* MgIr3In2 in P4/mmm: r2SCAN imaginary part of the interband dielectric function at 0.5 eV 29, imaginary part of the interband dielectric function at 0.75 eV 21, imaginary part of the interband dielectric function at 1 eV 19, imaginary part of the interband dielectric function at 1.25 eV 21, imaginary part of the interband dielectric function at 1.5 eV 20, imaginary part of the interband dielectric function at 2 eV 17
* orthorhombic BaPtZn in Pnma: r2SCAN imaginary part of the interband dielectric function at 3 eV 11, imaginary part of the interband dielectric function at 5 eV 4.2
* tetragonal NiGe4 in I4/mmm: r2SCAN imaginary part of the interband dielectric function at 0.5 eV 52, imaginary part of the interband dielectric function at 0.75 eV 56, imaginary part of the interband dielectric function at 1 eV 60, imaginary part of the interband dielectric function at 1.25 eV 42, imaginary part of the interband dielectric function at 1.5 eV 35, imaginary part of the interband dielectric function at 2 eV 29
* MgAgAu2 in Fm-3m: r2SCAN imaginary part of the interband dielectric function at 3 eV 2.1, imaginary part of the interband dielectric function at 5 eV 3.3
* monoclinic ZrPd8Al2 in C2/m: r2SCAN imaginary part of the interband dielectric function at 3 eV 15, imaginary part of the interband dielectric function at 5 eV 6.5
* monoclinic Pt2AuAl4 in C2/m: r2SCAN imaginary part of the interband dielectric function at 3 eV 9.0, imaginary part of the interband dielectric function at 5 eV 7.7
* orthorhombic CrTe2 in Cmce: r²SCAN+rVV10 imaginary part of the interband dielectric function at 0.5 eV 22, imaginary part of the interband dielectric function at 0.75 eV 18, imaginary part of the interband dielectric function at 1 eV 13, imaginary part of the interband dielectric function at 1.25 eV 11, imaginary part of the interband dielectric function at 1.5 eV 8.6, imaginary part of the interband dielectric function at 2 eV 7.9
* tetragonal Sc5Zr4Zn in P4/mmm: r2SCAN imaginary part of the interband dielectric function at 0.5 eV 99, imaginary part of the interband dielectric function at 0.75 eV 56, imaginary part of the interband dielectric function at 1 eV 38, imaginary part of the interband dielectric function at 1.25 eV 28, imaginary part of the interband dielectric function at 1.5 eV 21, imaginary part of the interband dielectric function at 2 eV 17
* BaPdGe2 in Pmmn: r2SCAN imaginary part of the interband dielectric function at 0.5 eV 19, imaginary part of the interband dielectric function at 0.75 eV 13, imaginary part of the interband dielectric function at 1 eV 10, imaginary part of the interband dielectric function at 1.25 eV 9.8, imaginary part of the interband dielectric function at 1.5 eV 13, imaginary part of the interband dielectric function at 2 eV 12
* tetragonal NbRh5Si in P4/mmm: r2SCAN imaginary part of the interband dielectric function at 3 eV 29, imaginary part of the interband dielectric function at 5 eV 8.4
* orthorhombic LaNi4Ga in Cmmm: r2SCAN imaginary part of the interband dielectric function at 3 eV 11, imaginary part of the interband dielectric function at 5 eV 7.0
* hexagonal Mg4IrPtGe2 in P-6m2: r2SCAN imaginary part of the interband dielectric function at 3 eV 11, imaginary part of the interband dielectric function at 5 eV 8.6